Computed values

r2SCAN+U run on Cu4Fe2O5 (space group I-42d) finished: atomic volume = 14.2 Å^3/atom
r2SCAN+U run on Ca4Ru3VO14 (space group C2) finished: calculated band gap = 0.28 eV
r²SCAN run on Pt2O3 (platinum sesquioxide) (space group No. 36) finished: atomic volume = 11.3 Å^3/atom
r²SCAN run on AgBS2 (space group No. 122) finished: bulk elastic modulus = 99 GPa
r²SCAN run on Ga3La5Ba (space group No. 38) finished: formation energy = -0.45 eV per atom
r²SCAN run on FeTiP (space group No. 62) finished: ρ = 5.93 g/cc, E_hull (compound itself excluded from the hull) = 16 meV atom⁻¹, cohesion energy = 5.23 eV per atom, electronic density of states at the Fermi level N(EF) = 0.57 per eV per atom
r²SCAN run on CuTiSe2 (space group Cm) (remark: the magnetic order is undecided) finished: magnetization M = 0.00 μB per atom
HSE06 run on Mg7Si2Sb2 (space group No. 35) finished: calculated Eg (direct) = 0.61 eV
r2SCAN+rVV10 run on Sn2GeAs4 (space group No. 12), no spin finished: atomic volume = 27.8 Å^3/atom
r²SCAN run on Re6WC3N (space group No. 186) finished: shear modulus of elasticity = 260 GPa, modulus of elasticity in tension = 647 GPa
r²SCAN run on Hg2PbF6 (space group No. 71) finished: magnetization M = 0.00 μB per atom
r²SCAN run on Cu4Ru2Si (space group No. 40) finished: atomic volume = 12.1 Å^3/atom
r2SCAN+rVV10 run on SnMgO (space group No. 139) finished: atomic volume = 17.1 Å^3/atom
r2SCAN+rVV10 run on V3Te2Se (space group Pbcm) finished: calculated Eg (direct) = 1.14 eV
GGA-PBEsol run on AgCo2Ti5C5 (space group No. 51) finished: ρ = 6.27 g/cc, E_hull (compound itself excluded from the hull) = 115 meV atom⁻¹, electronic density of states at the Fermi level N(EF) = 0.40 per eV per atom
r²SCAN run on Ga2Ge7 (space group Pmma) finished: atomic volume = 21.8 Å^3/atom
r2SCAN+U run on NiCu2O3 (space group No. 59) finished: calculated Eg (direct) = 1.31 eV
r²SCAN run on LiBC (lithium borocarbide) (space group No. 194) finished: atomic volume = 7.6 Å^3/atom
r²SCAN run on Sr2FeAuS4 (space group P-1) finished: largest local moment = 3.39 Bohr magnetons, saturation magnetization = 0.00 T, energy by which FM order is favored over the best competing order = -463 meV per magnetic atom
r2SCAN+U run on FeO (space group C2/c) finished: ρ = 5.67 g/cc, E_hull (compound itself excluded from the hull) = 93 meV atom⁻¹ [measured: FeO (Fm-3m): density 5.6 g/cm³ (293 K)]
r²SCAN run on ZnVZr (space group No. 44) finished: largest local moment = 0.92 Bohr magnetons, saturation magnetization = 0.00 T, abs((N_↑ − N_↓)/(N_↑ + N_↓)) at EF = 0.00 %
r2SCAN+rVV10 run on Ge2S4F (space group C2) finished: formation energy = -0.74 eV per atom
r2SCAN+rVV10 run on GaP3N6 (space group P21/c) finished: atomic volume = 11.4 Å^3/atom
r2SCAN+U run on V3AuO6 (space group No. 6) finished: ρ = 6.30 g/cc, E_hull (compound itself excluded from the hull) = 187 meV atom⁻¹, electronic density of states at the Fermi level N(EF) = 0.07 per eV per atom
r²SCAN run on Mn11Nb2Hf6 (space group No. 187) finished: bulk elastic modulus = 93 GPa
r²SCAN run on Be3SiB2 (space group No. 206) finished: ρ = 2.49 g/cc, E_hull (compound itself excluded from the hull) = 1 meV atom⁻¹, cohesion energy = 4.80 eV per atom
r2SCAN+U run on CuSrO2 (space group No. 191) finished: atomic volume = 16.0 Å^3/atom
r²SCAN run on IrHfPtO6 (space group No. 14) finished: formation energy = -1.75 eV per atom
HSE06 run on Mn2SiTe4 (space group No. 49) finished: calculated Eg (direct) = 1.73 eV, calculated band gap with SOC = 1.40 eV
HSE06 with spin-orbit coupling run on Sb2O (space group R-3m) finished: calculated band gap = 0.00 eV
r2SCAN+U+rVV10 run on CrSbF10 (space group No. 14) (remark: the magnetic order is undecided) finished: largest local moment = 0.83 Bohr magnetons, saturation magnetization = 0.08 T, energy by which FM order is favored over the best competing order = 0.0 meV per magnetic atom
r2SCAN+rVV10 run on Cs2Te (caesium telluride) (space group No. 194) finished: bulk elastic modulus = 11 GPa